Compound & Space group & Case & Theory & Remark & Result \\
\hline
tetragonal Nb$_4$N$_3$ & I4/mmm & interstitial Cl, in equilibrium with Cl$_2$ at 1 bar, compound phases excluded & RPBE on rescaled r²SCAN geometries & not checked against measurements & log10 of the solubility in Cl atoms per host atom (100 °C) -47.7; log10 of the solubility in Cl atoms per host atom (400 °C) -29.0; log10 of the solubility in Cl atoms per host atom (800 °C) -20.2 \\
reaction Si3H8* → SiH3SiH2* + SiH3* on Si-terminated PtSi(011) (axes b < a < c) precovered with 5.1 F per nm² & - & 1.58 nm² of surface per periodic cell & optB88-vdW//rev-vdW-DF2 & the same calculation in rev-vdW-DF2 missed its lab check on clean surfaces' barriers; it may split as it lands; the barrier may be too high, as the path starts above the reactants' lowest state; the surface itself rearranges; the layer rearranges into a higher form than its reference, and a lower one may exist & activation barrier from the adsorbed reactant 3.34 eV \\
one H atom on free-standing monolayer 1H-WSe2 with two Se vacancies, one in each face and as close as they can be & - & - & transition-state theory on RPBE-D3(0) on r²SCAN+rVV10 geometries & not checked against measurements; only between two bound sites, not for getting free; rough, by a factor of ten or more; no tunnelling & log10 of the rate of crossing the barrier through the sheet in s⁻¹ (from where it lands, 25 °C) 2.9; log10 of the rate of crossing the barrier through the sheet in s⁻¹ (from where it lands, 400 °C) 8.6 \\
amorphous In-Ga-Zn-O (In:Ga:Zn = 2:1:3) & - & O atom (neighbours Ga at 1.87 Å (which has 4 O), Zn at 2.03 Å (4 O), In at 2.06 Å (3 O), Zn at 2.17 Å (4 O); 3.27 Å from the defect) at an O vacancy (charge +2; the missing O was bonded to 2 In and 2 Zn; nearest metals In at 2.4 Å, In at 2.4 Å, Zn at 2.6 Å, Zn at 3.4 Å and Zn at 3.5 Å) & r²SCAN with half a core hole & such values missed their lab check; a learned potential made the glass & shift of the onset of the O K-edge absorption (relative to the same atom without the defect) -1.06 eV; shift of the centroid of the O K-edge absorption (relative to the same atom without the defect) 0.05 eV \\
unsaturated Ga bond with As_2O back-bonds near the interface of Al$_2$O$_3$ on cation-terminated In$_{0.5}$Ga$_{0.5}$As(001) & - & 0.5 Å into the In0.5Ga0.5As from interface 2, the lower cation-terminated (001) face of In0.5Ga0.5As against Al2O3, total charge 0, reaction: among the atoms of Ga-H + H′2, a step that breaks In-H and H-H and forms Ga-H, In-O and H-H & r²SCAN & one path at one site in one model; the reactants have a lower arrangement; not checked against measurements & reaction energy (final less initial state) -0.49 eV \\
Al2SbAs & P-4m2 & K on Al's site, an ordered alloy & DD-RSH-CAM & spin-orbit coupling matters here, and is left out; a charge may not be stable & transition level above valence band (+1/0) 0.40 eV; transition level below conduction band (+1/0) 1.02 eV; transition level above valence band (0/-1) 0.62 eV; transition level below conduction band (0/-1) 0.81 eV \\
a perfect crystal of bcc Mo & - & pulled normal to (431) at 0 K with the lateral lattice held and no shear, in its smallest cell, which allows no slip & r²SCAN & - & mean lateral stress (at the highest normal stress, tension positive) 27.6 GPa \\
the gas-phase oxidative addition Ir(hfac)(CO) + SiH2Cl2 → Ir(SiH2Cl)(hfac)Cl(CO) & - & hfac: hexafluoroacetylacetonate & ωB97X-D3(BJ) & - & reaction entropy at 298 K and 1 bar -176.3 J/(mol K); zero-point contribution to the reaction enthalpy 3.5 kJ/mol \\
reaction Ni(Me-amd)2* → Ni(Me-amd)* + Me-amd* on Al/Ni-terminated NiAl(110) precovered with 12.2 Al per nm² & - & 1.64 nm² cell, Me-amd: N,N'-dimethylacetamidinate & harmonic transition-state theory on RPBE//rev-vdW-DF2 & the barrier may be far too high, as the top wasn't joined to the reactant; no saddle, as the path falls straight to the products; may be too fast, as any rise to the separated fragments isn't counted; further bonds break past the saddle & log10 of the reaction probability per collision from the gas (300 °C) 0.0 \\
clean wz-ZnO(10-10) surface & - & ordered monolayer of C6H6O (R-OH → RO* + H*, R = phenyl, H* on a surface anion), surface density 2.39 molecules per nm², 2 in each cell & optB88-vdW on rev-vdW-DF2 geometries & this kind of calculation missed its lab check; such changes were mostly too negative & change in work function on coating (the step in the vacuum level, with no band bending) -0.58 eV \\
a shorted capacitor of wurtzite Al0.67Sc0.33N (0001) between Mo(110) electrodes & - & 8 cation planes thick, ordered alloy with zigzag chains of the rarer cation, bcc Mo strained to fit the film, single domain, with Y in place of all the outermost cations at its top interface, polarized away from the top interface & r²SCAN+rVV10 & not checked against measurements; carriers spilled into the film in r2SCAN+rVV10, so barriers and fields reflect a pinned band edge, not the interface & shift of the top interface's electron barrier from the stoichiometric interface's -1.49 eV \\
baddeleyite-type HfO$_2$ & - & substitutional C on the O site paired with substitutional In on the Hf site, charge 0, spin 1/2, on the O site with 3 Hf at a mean 2.08 Å, about C1 symmetry, nucleus: Hf with 7 O at 2.04 to 2.26 Å, 3.02 Å from the atom with the most spin & r²SCAN on HSE06 geometries & the isotropic part lacks core polarization & isotropic ¹⁷⁷Hf hyperfine coupling a 29.4 MHz; axial ¹⁷⁷Hf hyperfine coupling b (A∥ = a + 2b) 1.79 MHz \\
amorphous In-Ga-Zn oxide (In:Ga:Zn = 10:1:1) & - & In atom (with a share of the trapped electrons; neighbours O at 2.05, 2.23, 2.28, 2.41 and 2.53 Å; nearest metal In at 2.75 Å; 2.81 Å from the defect) at an O vacancy holding one H (charge -1; as H on metal; the missing O was bonded to 4 In; nearest metals In at 2.0 Å, In at 2.4 Å, Zn at 2.6 Å, In at 2.8 Å and In at 2.8 Å) & HSE06 on r²SCAN geometries & such values missed their lab check, which had only other elements; a learned potential made the glass; it may ionize in a larger cell; metals trap two of the electrons, and in HSE06 such forms are almost never as stable as charge +1; includes a lasting rearrangement of the glass & quadrupole coupling C_Q of ¹¹⁵In -448 MHz; field-gradient asymmetry η 0.21 \\
otherwise adsorbate-free GaAs(110) surface & - & reaction H* + H* → H2(g) (recombinative desorption) at two bonded surface atoms (In-H and As-H), cell cross-section 1.35 nm² parallel to the surface & r²SCAN+rVV10 & - & H-H distance at the transition state (a bond that the reaction forms) 1.18 Å; In-H distance at the transition state (a bond that the reaction breaks) 1.86 Å; As-H distance at the transition state (a bond that the reaction breaks) 1.80 Å; lower bound on the transition state's imaginary frequency 1192 cm-1 \\
amorphous indium-gallium oxide (2:1 In:Ga) & - & O atom (neighbours Ga at 1.92 Å (which has 3 O), In at 2.19 Å (6 O), In at 2.21 Å (5 O), In at 2.42 Å (6 O); 2.7 Å from the defect) at an O vacancy (charge 0; the missing O was bonded to 2 In and 2 Ga; nearest metals Ga at 1.6 Å, Ga at 1.7 Å, In at 2.6 Å, In at 2.8 Å and Ga at 3.4 Å) & LAK with a full core hole on r²SCAN geometries & such values missed their lab check; a learned potential made the glass; includes a lasting rearrangement of the glass & shift of the onset of the O K-edge absorption (relative to the same atom without the defect) -0.55 eV; shift of the centroid of the O K-edge absorption (relative to the same atom without the defect) 0.19 eV \\
gaseous ZnMe(OtBu) & - & name: (tert-butoxo)(methyl)zinc & binary-encounter-Bethe (BEB) theory on G0W0 levels//ωB97X-D3(BJ) & not checked against measurements & electron-impact ionization rate coefficient (Maxwellian electrons, kT = 2 eV) 3.8e-16 m³/s; electron-impact ionization rate coefficient (Maxwellian electrons, kT = 3 eV) 3.3e-15 m³/s; electron-impact ionization rate coefficient (Maxwellian electrons, kT = 5 eV) 2.3e-14 m³/s; electron-impact ionization rate coefficient (Maxwellian electrons, kT = 10 eV) 1.3e-13 m³/s \\